First-principles data

* near-interface V_O in a SiO2/Si3N4 stack, distance to interface 2 = 1.4 Å, in a-SiO2, Si coordination number 2: HSE06 (remark: one site in one model; a metastable level; the defect moves or rebonds away from this site; this method missed its lab check; includes rebonding) vertical level above valence band of amorphous Si3N4 (charge +1 to 0) 3.71 eV, relaxation energy after the vertical transition (charge +1 to 0) 3.62 eV, mass-weighted displacement ΔQ between the charge states (+1/0) 13.8 amu^½ Å